Relaxed structures from a DFT study of an ordered monolayer of the carboxylic acid C19H38O2 (R-COOH → RCOO* + H*, R = octadecyl, H* on a surface anion) on bare rutile GeO2(110)

They can include metastable forms, forms that only their symmetry keeps from distorting, and reference structures, such as a clean host or a free molecule. Many lattices were held, and may come from another functional. Learned potentials proposed many of the starting structures, and made any amorphous part.

A slab (57 C, 32 Ge, 114 H and 70 O atoms), relaxed in rev-vdW-DF2 with the first 48 atoms held:
273
Lattice="1.0078 8.4022 0 -8.2938 1.6804 0 0 0 54" pbc="T T F"
O -4.149 0.84 1
O -1.823 2.521 1
O 0.502 4.201 1
O -5.466 7.562 1
Ge -2.986 1.681 2.066
Ge -0.66 3.361 2.066
Ge -6.629 6.722 2.066
Ge -4.303 8.402 2.066
O -6.456 1.584 2.163
O -4.131 3.264 2.163
O -7.81 3.457 2.162
O -1.805 4.944 2.163
O -5.484 5.137 2.162
O 0.52 6.625 2.163
O -3.159 6.818 2.162
O -0.833 8.498 2.162
Ge -0.002 0 2.459
Ge -5.97 3.361 2.459
Ge -3.645 5.041 2.459
Ge -1.319 6.722 2.459
O -1.823 2.52 3.44
O 0.502 4.2 3.44
O -5.466 7.561 3.44
O -3.141 9.242 3.44
O -0.002 0 4.256
O -5.971 3.361 4.256
O -3.645 5.041 4.256
O -1.32 6.722 4.256
Ge -1.824 2.52 5.282
Ge 0.501 4.2 5.282
Ge -5.467 7.561 5.282
Ge -3.141 9.242 5.282
O -2.272 0.692 5.391
O 0.053 2.372 5.391
O -3.701 2.668 5.39
O -1.375 4.349 5.39
O -5.915 5.733 5.391
O -3.59 7.413 5.391
O -7.344 7.71 5.39
O -5.018 9.39 5.39
Ge -7.133 2.52 5.512
Ge -4.808 4.201 5.512
Ge -2.482 5.881 5.512
Ge -0.157 7.562 5.512
O -5.971 3.36 6.677
O -3.645 5.041 6.677
O -1.32 6.721 6.677
O 1.006 8.402 6.677
O -1.826 2.513 7.3
O -7.784 5.883 7.289
O -5.468 7.563 7.303
O -3.147 9.242 7.303
Ge -2.998 1.673 8.512
Ge -0.656 3.365 8.487
Ge -6.628 6.723 8.519
Ge -4.304 8.402 8.523
Ge -0.006 0.001 8.62
O -6.428 1.545 8.579
O -4.103 3.219 8.576
Ge -5.97 3.359 8.65
O -7.838 3.503 8.574
O -1.773 4.901 8.556
Ge -3.643 5.043 8.625
O -5.518 5.175 8.584
O 0.545 6.583 8.581
O -3.186 6.863 8.569
O -0.873 8.537 8.58
Ge -1.324 6.716 8.655
O -4.153 0.842 9.79
O -1.822 2.526 9.758
O 0.473 4.203 9.754
O -5.45 7.562 9.769
O -0.033 0.026 10.494
O -3.607 5.033 10.494
O -5.95 3.331 10.559
O -1.35 6.706 10.561
Ge -1.81 2.511 11.609
O -5.922 5.721 11.597
O -7.35 7.711 11.626
Ge -4.174 0.86 11.718
O 0.066 2.392 11.731
Ge -7.778 5.891 11.665
Ge -5.477 7.544 11.686
O -5.042 9.369 11.74
O -2.307 0.703 11.771
Ge -7.166 2.494 11.771
O -3.662 2.666 11.773
Ge -4.772 4.238 11.776
Ge -2.518 5.857 11.838
O -3.607 7.456 11.843
Ge -0.146 7.559 11.774
O -1.352 4.299 11.864
O -0.042 0.029 12.977
O -5.975 3.358 13.035
O -3.686 5.055 12.979
O -1.291 6.691 13.019
H -5.478 2.662 13.562
O -7.53 6.015 13.632
O -5.684 7.393 13.639
O -4.452 1.214 13.749
H -0.858 1.166 13.656
O -1.479 1.995 13.831
H -1.767 7.311 13.771
C -6.614 6.712 14.208
H -2.93 3.748 14.843
O -2.335 7.972 14.839
C -3.091 8.977 14.82
H -1.435 4.647 14.88
C -1.156 2.571 15.03
C -1.955 3.793 15.354
H -0.121 6.456 15.575
H -6.87 8.985 15.619
O -0.307 2.057 15.74
C -6.689 6.818 15.7
H -6.341 2.329 15.789
H -4.808 3.205 15.944
H -7.226 5.945 16.1
H -5.664 6.831 16.107
C -7.419 8.131 16.055
C -4.607 1.046 16.173
C -5.388 2.353 16.346
H -4.202 8.603 16.557
H -3.826 5.289 16.689
H -3.711 1.057 16.822
H -2.297 6.159 16.764
C -2.092 4.007 16.857
C -2.837 5.294 17.19
H -2.615 3.142 17.308
H -1.09 4.02 17.32
H -0.969 7.974 17.368
H -0.425 0.392 17.491
C 0.711 6.637 17.56
H -7.319 3.968 17.673
C -5.665 2.578 17.846
H -5.739 4.742 17.844
C 0.003 7.947 17.898
H 0.145 5.785 17.983
H -6.589 8.294 18.05
H -6.277 1.736 18.224
C -6.356 3.898 18.207
H -4.704 2.516 18.396
H -4.7 6.836 18.542
C -3.023 5.48 18.693
H -3.127 7.637 18.661
H -3.599 4.628 19.105
C -3.718 6.788 19.055
H -2.884 1.125 19.193
H -2.034 5.442 19.191
H -1.303 1.906 19.315
C -0.221 8.148 19.393
H 0.033 3.752 19.57
C -1.91 1.073 19.72
C -6.59 4.06 19.716
H -6.689 6.224 19.706
H -0.826 7.314 19.798
H 0.751 8.097 19.923
H -7.192 3.209 20.088
C -7.284 5.375 20.091
H -5.62 3.997 20.25
H -5.597 8.331 20.397
H -4.025 9.13 20.502
C -3.925 6.97 20.555
C -4.614 8.285 20.908
H -3.794 2.661 21.019
H -4.516 6.123 20.952
H -2.215 3.445 21.14
H -2.943 6.919 21.067
C -2.139 1.283 21.214
H -0.874 5.264 21.434
C -2.819 2.609 21.544
C -7.507 5.56 21.596
H 0.705 6.045 21.559
H -1.737 8.851 21.616
H -1.166 1.228 21.744
H 0.185 3.037 21.988
C 0.103 5.204 21.955
H -6.532 5.502 22.12
H -6.487 9.839 22.253
H -5.923 2.236 22.352
C -4.814 8.477 22.408
C -6.511 1.391 22.761
H -5.404 7.632 22.813
H -4.697 4.192 22.863
H -3.831 8.428 22.917
C -3.039 2.814 23.041
H -3.117 4.976 22.976
H -1.775 6.792 23.29
H -3.642 1.978 23.443
C -3.718 4.138 23.381
H -0.194 7.57 23.404
C -0.117 5.405 23.458
H -2.063 2.757 23.563
C -0.797 6.733 23.807
H -0.719 4.567 23.858
H -7.435 7.03 23.98
H -0.085 1.268 24.111
H -6.806 3.747 24.205
C -6.707 1.586 24.262
C -7.393 2.903 24.616
H -5.586 5.717 24.72
H -6.288 9.144 24.669
H -5.723 1.536 24.769
H -4.006 6.501 24.822
C -3.927 4.339 24.88
C -4.603 5.663 25.229
H -2.667 8.328 25.152
H -2.093 0.704 25.253
H -4.526 3.501 25.284
C -1.009 6.941 25.31
H -2.947 4.281 25.395
H -1.611 6.105 25.716
C -1.684 8.27 25.661
H -0.03 6.885 25.827
H -0.967 2.782 25.968
H -7.688 5.262 26.049
C -7.585 3.102 26.118
H -8.171 2.258 26.53
C 0.021 2.74 26.469
H -6.599 3.057 26.622
H -6.462 7.238 26.596
C -4.8 5.859 26.731
H -4.881 8.022 26.684
H -4.557 1.447 27.032
H -2.978 2.234 27.114
H -5.396 5.019 27.137
C -5.473 7.181 27.094
H -3.816 5.799 27.237
C -1.883 8.472 27.165
C -3.568 1.393 27.528
H -2.478 7.632 27.572
H -0.899 8.417 27.672
H -1.842 4.306 27.812
H -0.27 5.108 27.871
C -0.165 2.951 27.971
C -0.851 4.274 28.309
H -0.75 2.111 28.392
H -7.471 4.591 28.47
H -7.333 8.727 28.505
C -5.653 7.368 28.599
H -5.761 9.53 28.564
H -5.428 2.958 28.905
C -3.749 1.596 29.034
H -3.855 3.758 28.97
H -6.237 6.52 29.005
C -6.334 8.68 28.982
H -4.662 7.312 29.093
C -4.434 2.915 29.395
H -2.76 1.551 29.531
H -3.325 9.154 29.451
H -2.719 5.849 29.636
H -1.156 6.664 29.633
C -1.03 4.516 29.807
C -1.721 5.845 30.115
H -1.611 3.685 30.251
H -0.041 4.492 30.304
H -7.673 2.635 30.456
H 0.071 8.502 30.467
C -6.485 8.864 30.492
H -6.308 4.491 30.794
C -8.203 1.761 30.868
C -4.606 3.127 30.9
H -4.732 5.308 30.863
H -7.037 8.002 30.91
H -5.483 8.834 30.96
C -5.302 4.444 31.244
H -5.179 2.283 31.324
H -3.613 3.092 31.387
C -1.866 6.131 31.608
H -2.378 7.091 31.788
H 0.024 0.211 31.96
H -2.448 5.342 32.112
H -0.881 6.181 32.1
H -5.418 4.571 32.331

A slab (38 C, 24 Ge, 76 H and 52 O atoms), relaxed in rev-vdW-DF2 with the first 36 atoms held:
190
Lattice="-8.2938 1.6804 0 1.3176 -6.7217 0 0 0 54" pbc="T T F"
O -0.506 -4.201 1
O -6.474 -0.84 1
O -4.149 0.84 1
Ge -1.668 -5.041 2.066
Ge 0.657 -3.361 2.066
Ge -5.311 0 2.066
O -5.138 -5.138 2.163
O -2.813 -3.458 2.163
O -6.492 -3.265 2.162
O -0.488 -1.777 2.163
O -4.167 -1.585 2.162
O -1.841 0.096 2.162
Ge -4.652 -3.361 2.459
Ge -2.327 -1.681 2.459
Ge -0.002 0 2.459
O -0.506 -4.202 3.44
O -6.474 -0.841 3.44
O -4.149 0.84 3.44
O -4.653 -3.361 4.256
O -2.328 -1.681 4.256
O -0.002 0 4.256
Ge -0.506 -4.202 5.282
Ge -6.475 -0.841 5.282
Ge -4.149 0.84 5.282
O -0.955 -6.03 5.391
O -2.383 -4.053 5.39
O -6.923 -2.669 5.391
O -0.058 -2.373 5.39
O -4.598 -0.989 5.391
O -6.026 0.988 5.39
Ge -5.816 -4.201 5.512
Ge -3.49 -2.521 5.512
Ge -1.165 -0.841 5.512
O -4.653 -3.361 6.677
O -2.328 -1.681 6.677
O -0.002 -0.001 6.677
O -2.845 -5.864 7.306
O -0.519 -4.187 7.298
O -6.486 -0.822 7.298
Ge -1.674 -5.036 8.518
Ge 0.65 -3.353 8.516
O -6.526 -3.209 8.547
Ge -5.319 0.012 8.517
O -1.884 0.144 8.534
Ge 1.304 -6.709 8.619
O -5.113 -5.164 8.595
O -2.793 -3.487 8.613
Ge -4.664 -3.347 8.635
O -0.468 -1.814 8.587
Ge -2.334 -1.666 8.634
O -4.203 -1.534 8.564
O -0.508 -4.224 9.766
O -6.457 -0.839 9.763
O -4.141 0.829 9.788
O 1.26 -6.665 10.478
O -4.688 -3.322 10.547
O -2.378 -1.581 10.532
O -0.091 -2.344 11.582
Ge -2.862 -5.838 11.697
Ge -0.515 -4.16 11.683
O -2.39 -4.007 11.708
O -6.935 -2.632 11.675
Ge -3.506 -2.474 11.732
Ge -6.519 -0.81 11.675
O -6.046 0.998 11.695
Ge -5.891 -4.199 11.775
Ge -1.151 -0.782 11.798
O -1.01 -5.963 11.873
O -4.641 -0.945 11.879
O 1.309 -6.705 12.966
O -4.657 -3.352 13.029
O -2.316 -1.703 12.99
H -4.139 -4.068 13.507
O -6.754 -0.921 13.646
O -3.117 -5.484 13.693
O -0.344 -3.934 13.669
H -2.777 -1.078 13.734
C 0.564 -3.212 14.221
O -3.289 -0.373 14.809
C -4.008 0.656 14.77
H -7.602 0.829 15.422
H -0.985 -1.368 15.532
H -2.734 -3.388 15.601
H -4.455 -3.806 15.658
C 0.458 -2.985 15.706
C 0.016 -1.532 15.968
C -3.113 -5.471 16.094
H -0.252 -3.707 16.139
C -3.482 -3.989 16.15
H -6.84 -1.479 16.151
H -5.277 0.632 16.451
H -2.286 -5.681 16.792
H -6.625 -4.108 17.122
H -0.04 -6.221 17.238
H -3.176 -1.439 17.238
H -4.885 -1.848 17.367
C -0.006 -1.173 17.452
C -3.55 -3.535 17.61
C 0.954 -6.425 17.682
C -3.89 -2.061 17.807
H -7.309 0.297 17.903
H -0.726 -1.82 17.99
H -2.572 -3.74 18.091
H -4.284 -4.16 18.156
H -6.941 -2.24 18.815
H -0.363 -4.316 18.97
H -3.446 0.436 18.96
H -5.171 0.073 19.092
C 0.959 -6.022 19.156
C -3.881 -1.657 19.282
C 0.638 -4.545 19.387
C -4.179 -0.178 19.519
H -6.341 -4.568 19.592
H -2.89 -1.9 19.717
H -1.08 0.073 19.715
H -4.611 -2.274 19.841
H -7.205 -0.362 20.51
H -2.404 -4.404 20.624
H -0.628 -2.421 20.69
H -4.123 -4.772 20.802
C 0.68 -4.139 20.86
C -4.144 0.227 20.991
C 0.377 -2.659 21.094
C -3.121 -5.012 21.212
H -6.613 -2.696 21.275
H -0.037 -4.758 21.434
H -3.148 -0.016 21.413
H -4.869 -0.384 21.562
H -6.125 -5.196 22.206
H -2.647 -2.497 22.298
H -0.864 -0.531 22.401
H -4.363 -2.872 22.494
C 0.441 -2.25 22.565
C -3.058 -4.589 22.678
C 0.144 -0.769 22.798
C -3.356 -3.106 22.894
H -6.848 -0.808 22.968
H -2.054 -4.823 23.083
H -0.27 -2.865 23.151
H -3.77 -5.198 23.269
H -6.351 -3.3 23.9
H -2.881 -0.587 23.985
H 0.229 -5.358 24.108
H -4.594 -0.968 24.194
C -8.074 1.327 24.267
C -3.282 -2.682 24.36
C -7.054 -3.914 24.498
C -3.582 -1.201 24.584
H -7.066 1.09 24.662
H -2.273 -2.914 24.757
H -0.486 -0.968 24.86
H -3.986 -3.294 24.956
H -6.579 -1.4 25.605
H -1.795 -5.406 25.689
H 0.005 -3.471 25.821
H -4.821 0.921 25.903
C -6.968 -3.499 25.966
C -3.497 -0.784 26.052
C -7.274 -2.021 26.204
C -3.807 0.693 26.288
H -5.955 -3.73 26.353
H -2.484 -1.013 26.438
H 0.629 -5.8 26.564
H -4.192 -1.405 26.65
H -6.81 0.492 27.317
H -2.04 -3.514 27.398
H -0.221 -1.59 27.545
H -3.742 -3.926 27.627
C -7.183 -1.611 27.674
C -2.401 -5.619 27.757
C -7.496 -0.136 27.919
C -2.722 -4.145 28.001
H -1.384 -5.839 28.138
H -6.167 -1.837 28.054
H 0.42 -3.917 28.272
H -4.406 0.474 28.355
H -5.731 -4.323 29.044
H -2.307 -1.606 29.123
H 0.857 -6.425 29.308
H -4.005 -2.052 29.398
C -7.396 0.272 29.389
C -2.622 -3.737 29.471
C -6.405 -4.976 29.623
C -2.968 -2.268 29.707
H -1.597 -3.943 29.834
H -6.376 0.053 29.757
H 0.218 -2.041 29.989
H -3.291 -4.38 30.073
H -6.31 -4.699 30.685
H -2.87 -1.989 30.767

A slab (38 C, 24 Ge, 76 H and 52 O atoms), relaxed in rev-vdW-DF2 with the first 36 atoms held:
190
Lattice="-8.2938 1.6804 0 1.3176 -6.7217 0 0 0 54" pbc="T T F"
O -0.506 -4.201 1
O -6.474 -0.84 1
O -4.149 0.84 1
Ge -1.668 -5.041 2.066
Ge 0.657 -3.361 2.066
Ge -5.311 0 2.066
O -5.138 -5.138 2.163
O -2.813 -3.458 2.163
O -6.492 -3.265 2.162
O -0.488 -1.777 2.163
O -4.167 -1.585 2.162
O -1.841 0.096 2.162
Ge -4.652 -3.361 2.459
Ge -2.327 -1.681 2.459
Ge -0.002 0 2.459
O -0.506 -4.202 3.44
O -6.474 -0.841 3.44
O -4.149 0.84 3.44
O -4.653 -3.361 4.256
O -2.328 -1.681 4.256
O -0.002 0 4.256
Ge -0.506 -4.202 5.282
Ge -6.475 -0.841 5.282
Ge -4.149 0.84 5.282
O -0.955 -6.03 5.391
O -2.383 -4.053 5.39
O -6.923 -2.669 5.391
O -0.058 -2.373 5.39
O -4.598 -0.989 5.391
O -6.026 0.988 5.39
Ge -5.816 -4.201 5.512
Ge -3.49 -2.521 5.512
Ge -1.165 -0.841 5.512
O -4.653 -3.361 6.677
O -2.328 -1.681 6.677
O -0.002 -0.001 6.677
O -0.495 -4.218 7.307
O -6.465 -0.858 7.298
O -4.138 0.827 7.299
O -5.107 -5.193 8.549
Ge -1.665 -5.046 8.519
O -2.773 -3.503 8.535
Ge -7.631 -1.692 8.517
Ge -5.306 -0.007 8.517
Ge -4.643 -3.373 8.62
O -6.52 -3.239 8.594
O -0.453 -1.826 8.565
Ge -2.322 -1.693 8.634
O -4.189 -1.546 8.587
O -1.863 0.127 8.612
Ge -8.286 1.666 8.636
O -2.831 -5.857 9.766
O -0.515 -4.189 9.789
O -6.493 -0.841 9.764
O -4.6 -3.415 10.479
O -2.279 -1.778 10.532
O -8.263 1.643 10.549
O -4.566 -1.014 11.582
O -0.95 -6.073 11.709
Ge -0.477 -4.242 11.697
O -6.906 -2.676 11.697
Ge -6.432 -0.868 11.676
Ge -1.152 -0.885 11.734
Ge -4.143 0.802 11.685
O -6.016 0.954 11.674
Ge -5.743 -4.2 11.778
Ge -3.507 -2.576 11.798
O -2.33 -4.117 11.872
O -0.017 -2.414 11.879
O -4.649 -3.374 12.967
O -2.342 -1.655 12.988
O 0 -0.006 13.031
H 0.8 -6.013 13.511
O -6.198 -0.756 13.647
O -0.225 -4.595 13.697
H -1.884 -2.283 13.736
O -4.315 0.577 13.67
C -5.226 -0.141 14.222
C -0.665 -4.019 14.771
O -1.384 -2.99 14.806
H -5.373 -2.488 15.44
H -3.694 -1.981 15.57
H -1.956 0.025 15.597
H 1.083 -6.287 15.682
C -5.131 -0.354 15.71
C -4.7 -1.807 15.99
C -0.259 -4.616 16.098
H -6.129 -0.169 16.146
H -4.42 0.368 16.141
C 0.103 -6.099 16.159
H 0.587 -4.001 16.466
H -1.092 -4.402 16.788
H -5.063 -4.263 17.156
H -1.544 -1.928 17.245
H -3.355 -3.836 17.29
H 0.164 -1.521 17.395
C -4.703 -2.156 17.477
C -1.172 0.168 17.62
C -4.354 -3.625 17.721
C -0.836 -1.306 17.822
H -5.7 -1.939 17.912
H -3.989 -1.508 18.022
H -2.158 0.375 18.084
H 0.871 -5.93 18.178
H -6.088 0.597 18.858
H -3.054 -5.731 19.018
H -1.282 -3.805 18.981
H 0.44 -3.429 19.119
C -4.376 -4.024 19.196
C -0.863 -1.708 19.297
C -4.057 -5.5 19.432
C -0.556 -3.184 19.54
H -5.373 -3.795 19.622
H -1.861 -1.472 19.719
H -3.658 -3.397 19.761
H -0.145 -1.084 19.865
H -5.819 -1.283 20.554
H -1.003 -5.678 20.652
H -4.105 -0.897 20.74
H 0.713 -5.3 20.84
C -5.42 0.816 20.905
C -0.593 -3.584 21.014
C -5.112 -0.663 21.141
C -0.293 -5.064 21.242
H -6.422 1.05 21.317
H -1.591 -3.343 21.432
H -3.389 -5.284 21.481
H 0.128 -2.967 21.585
H -5.582 -3.169 22.256
H -2.078 -0.855 22.336
H -3.868 -2.787 22.454
H -0.365 -0.471 22.54
C -5.18 -1.072 22.612
C -0.363 -5.482 22.709
C -4.878 -2.552 22.848
C -1.376 -0.241 22.934
H -6.187 -0.836 23.011
H -1.371 -5.251 23.108
H -4.473 -0.453 23.199
H 0.343 -4.867 23.302
H -5.353 -5.061 23.96
H -1.85 -2.757 24.034
H -3.641 -4.676 24.167
H -0.138 -2.369 24.244
C -4.955 -2.962 24.318
C -1.457 -0.659 24.401
C -4.653 -4.442 24.555
C -1.151 -2.139 24.632
H -5.965 -2.728 24.71
H -2.468 -0.429 24.792
H -4.253 -2.344 24.91
H -0.757 -0.042 24.998
H -1.623 -4.652 25.744
H -6.438 -0.231 25.671
H -4.729 0.166 25.886
C -4.738 -4.851 26.025
H 0.087 -4.257 25.957
C -1.237 -2.551 26.1
C -0.928 -4.028 26.34
C -5.745 0.394 26.268
H -5.752 -4.622 26.41
H -2.252 -2.322 26.484
H -4.044 -4.226 26.621
H -0.543 -1.928 26.698
H -6.208 -2.116 27.384
H -2.694 0.182 27.467
H -4.503 -1.714 27.614
H 0.326 -6.125 27.689
C -5.835 -0.012 27.739
C -1.016 -4.432 27.812
C -5.522 -1.488 27.987
C -0.694 -5.904 28.064
H -6.851 0.214 28.119
H -2.033 -4.21 28.191
H -5.145 0.614 28.337
H -0.329 -3.799 28.407
H -5.97 -4.022 29.111
H -2.422 -1.713 29.199
H -4.265 -3.6 29.375
C -5.624 -1.895 29.457
H -0.725 -1.267 29.476
C -2.107 0.42 29.537
C -5.296 -3.369 29.691
H -6.645 -1.676 29.824
C -1.762 -1.048 29.781
H -3.13 0.63 29.902
H -0.117 -5.656 30.133
H -4.945 -1.262 30.058
H -5.39 -3.646 30.752
H -1.863 -1.321 30.843

A slab (38 C, 24 Ge, 76 H and 52 O atoms), relaxed in rev-vdW-DF2 with the first 36 atoms held:
190
Lattice="-8.2938 1.6804 0 1.3176 -6.7217 0 0 0 54" pbc="T T F"
O -0.506 -4.201 1
O -6.474 -0.84 1
O -4.149 0.84 1
Ge -1.668 -5.041 2.066
Ge 0.657 -3.361 2.066
Ge -5.311 0 2.066
O -5.138 -5.138 2.163
O -2.813 -3.458 2.163
O -6.492 -3.265 2.162
O -0.488 -1.777 2.163
O -4.167 -1.585 2.162
O -1.841 0.096 2.162
Ge -4.652 -3.361 2.459
Ge -2.327 -1.681 2.459
Ge -0.002 0 2.459
O -0.506 -4.202 3.44
O -6.474 -0.841 3.44
O -4.149 0.84 3.44
O -4.653 -3.361 4.256
O -2.328 -1.681 4.256
O -0.002 0 4.256
Ge -0.506 -4.202 5.282
Ge -6.475 -0.841 5.282
Ge -4.149 0.84 5.282
O -0.955 -6.03 5.391
O -2.383 -4.053 5.39
O -6.923 -2.669 5.391
O -0.058 -2.373 5.39
O -4.598 -0.989 5.391
O -6.026 0.988 5.39
Ge -5.816 -4.201 5.512
Ge -3.49 -2.521 5.512
Ge -1.165 -0.841 5.512
O -4.653 -3.361 6.677
O -2.328 -1.681 6.677
O -0.002 -0.001 6.677
O -2.842 -5.864 7.297
O -0.519 -4.184 7.306
O -6.486 -0.828 7.297
Ge -1.676 -5.03 8.516
Ge 0.653 -3.356 8.517
O -6.534 -3.218 8.535
O -4.2 -1.53 8.547
Ge -5.317 0.007 8.515
Ge 1.309 -6.708 8.635
O -5.118 -5.176 8.586
O -2.787 -3.484 8.593
Ge -4.664 -3.349 8.62
O -0.467 -1.807 8.611
Ge -2.338 -1.667 8.635
O -1.877 0.146 8.565
O -2.815 -5.882 9.762
O -0.498 -4.213 9.786
O -6.476 -0.862 9.764
O 1.267 -6.625 10.536
O -4.706 -3.307 10.479
O -2.361 -1.644 10.547
O -6.061 1.017 11.587
Ge -2.877 -5.853 11.674
Ge -0.533 -4.16 11.694
O -2.403 -4.047 11.686
O -0.062 -2.326 11.703
O -4.606 -0.953 11.668
Ge -6.481 -0.802 11.681
Ge -1.18 -0.797 11.734
Ge -5.801 -4.142 11.8
Ge -3.563 -2.522 11.775
O -0.998 -5.991 11.878
O -6.974 -2.605 11.857
O -4.657 -3.346 12.969
O -2.327 -1.685 13.032
O 0.003 -0.016 12.999
H -1.806 -2.418 13.487
H 0.841 -6.14 13.739
O -0.783 -3.811 13.662
O -6.304 -0.602 13.655
O -4.432 0.747 13.655
C -5.394 0.105 14.221
C -0.565 -4.495 14.747
O 0.174 -5.503 14.831
H -4.611 -4.326 15.41
H -1.281 -1.87 15.513
H -7.368 1.396 15.577
H -2.396 -4.169 15.704
C -5.516 0.28 15.711
C -5.036 -5.173 15.981
C -1.329 -4.015 15.956
H -6.011 -0.607 16.138
H -4.508 0.378 16.146
C -1.137 -2.551 16.37
H -0.103 -2.395 16.73
H -1.083 -4.678 16.798
H -5.46 -2.704 17.14
H -3.162 -2.38 17.075
H -6.937 -3.665 17.215
H -2.152 -0.07 17.176
C -5.128 -4.814 17.463
C -2.142 -2.208 17.471
C -5.944 -3.539 17.684
H -4.112 -4.689 17.889
C -2.058 -0.786 18.014
H -6.912 1.072 18.021
H -2.019 -2.92 18.311
H -1.06 -0.611 18.46
H -4.136 -0.701 18.605
H -6.49 -1.054 18.823
H -1.904 -5.094 18.889
H 0.344 -3.734 18.868
C -3.142 -0.528 19.062
C -6.113 -3.158 19.154
C -6.964 -1.904 19.352
H -5.119 -3.007 19.619
C -1.795 -5.857 19.684
H -6.58 -4.002 19.7
H -3.048 -1.282 19.869
H -0.805 -5.678 20.148
H -5.197 0.877 20.26
H -0.737 -2.137 20.512
H -7.588 0.568 20.482
H -2.997 -3.502 20.556
C -2.893 -5.654 20.727
C -7.177 -1.529 20.818
C 0.241 -1.971 21.005
H -6.195 -1.362 21.301
C -2.891 -4.263 21.354
H 0.656 -4.065 21.351
H -4.1 0.308 21.526
H -1.908 -4.074 21.828
H -4.981 -4.257 21.912
H 0.902 -6.232 22.136
H -4.102 -1.914 22.216
H -1.851 -0.546 22.163
C -3.998 -4.067 22.387
C 0.011 -1.604 22.471
C -0.875 -0.373 22.658
C -4.001 -2.675 23.015
H -0.447 -2.465 22.996
H -7.306 0.25 22.963
H -3.893 -4.827 23.186
H -3.02 -2.487 23.494
H -6.094 -2.67 23.563
H -1.652 -5.675 23.821
H -0.218 -4.637 23.8
H -5.215 -0.327 23.875
C -5.114 -2.48 24.042
C -1.106 -0.01 24.124
C -0.676 -5.504 24.317
H 1.188 -6.559 24.616
H -1.563 -0.874 24.646
C -5.12 -1.09 24.674
H -5.012 -3.241 24.841
H -7.218 -1.079 25.205
H -4.143 -0.902 25.16
H -2.774 -4.095 25.488
H -1.342 -3.054 25.48
H -6.334 1.259 25.547
C -6.24 -0.897 25.693
C -0.908 -5.151 25.785
C -1.8 -3.926 25.987
H -1.362 -6.02 26.301
H 0.068 -4.979 26.278
C -6.244 0.487 26.338
H -6.148 -1.666 26.486
H -5.268 0.666 26.828
H -0.05 -1.157 26.857
H -3.894 -2.515 27.171
H -2.455 -1.485 27.168
H -6.091 -3.887 27.274
C -7.367 0.673 27.357
C -2.035 -3.587 27.459
C -2.918 -2.358 27.67
C -6.035 -4.684 28.043
H -2.497 -4.457 27.965
H -1.061 -3.427 27.958
H -7.295 -0.119 28.128
H 0.154 -6.32 28.518
H -5.065 -4.542 28.558
H -5.002 -0.903 28.863
H -3.538 0.107 28.9
C 1.117 -6.18 29.043
H -7.219 -2.322 28.989
C -3.152 -2.025 29.144
C -4.017 -0.781 29.344
H -3.625 -2.893 29.64
H -2.175 -1.884 29.642
C -7.16 -3.136 29.731
H -0.147 -0.26 29.804
H -6.232 -2.991 30.307
H 0.285 -4.699 30.423
H -4.189 -0.569 30.411

A slab (24 Ge and 48 O atoms), relaxed in rev-vdW-DF2 with the first 36 atoms held:
72
Lattice="-8.2938 1.6804 0 1.3176 -6.7217 0 0 0 54" pbc="T T F"
O -0.506 -4.201 1
O -6.474 -0.84 1
O -4.149 0.84 1
Ge -1.668 -5.041 2.067
Ge 0.657 -3.361 2.067
Ge -5.311 0 2.067
O -5.138 -5.138 2.163
O -2.813 -3.458 2.163
O -6.492 -3.265 2.162
O -0.488 -1.777 2.163
O -4.167 -1.585 2.162
O -1.841 0.096 2.162
Ge -4.652 -3.361 2.459
Ge -2.327 -1.681 2.459
Ge -0.002 0 2.459
O -0.506 -4.202 3.44
O -6.474 -0.841 3.44
O -4.149 0.84 3.44
O -4.653 -3.361 4.256
O -2.328 -1.681 4.256
O -0.002 0 4.256
Ge -0.506 -4.202 5.282
Ge -6.475 -0.841 5.282
Ge -4.149 0.84 5.282
O -0.955 -6.03 5.391
O -2.383 -4.053 5.39
O -6.923 -2.669 5.391
O -0.058 -2.373 5.39
O -4.598 -0.989 5.391
O -6.026 0.988 5.39
Ge -5.816 -4.201 5.512
Ge -3.49 -2.521 5.512
Ge -1.165 -0.841 5.512
O -4.653 -3.361 6.677
O -2.328 -1.681 6.677
O -0.002 -0.001 6.677
O -0.505 -4.203 7.28
O -6.473 -0.843 7.28
O -4.148 0.837 7.28
Ge -1.668 -5.043 8.455
Ge 0.658 -3.363 8.455
Ge -5.31 -0.002 8.455
O -5.101 -5.19 8.576
O -2.776 -3.51 8.576
O -6.528 -3.216 8.583
O -0.45 -1.829 8.577
O -4.203 -1.536 8.584
O -1.877 0.145 8.582
Ge -4.651 -3.364 8.698
Ge -2.326 -1.683 8.697
Ge 0 -0.003 8.698
O -0.506 -4.201 9.732
O -6.474 -0.84 9.733
O -4.149 0.84 9.733
O -4.648 -3.368 10.564
O -2.323 -1.687 10.564
O -8.291 1.674 10.564
Ge -0.502 -4.205 11.546
Ge -6.471 -0.844 11.547
Ge -4.146 0.837 11.547
O -0.986 -5.985 11.856
O -2.344 -4.107 11.864
O -6.954 -2.625 11.855
O -0.018 -2.427 11.864
O -4.629 -0.944 11.857
O -5.987 0.935 11.864
Ge -5.812 -4.204 11.956
Ge -3.486 -2.524 11.955
Ge -1.161 -0.844 11.956
O -4.65 -3.363 13.046
O -2.324 -1.684 13.046
O 0.001 -0.003 13.046
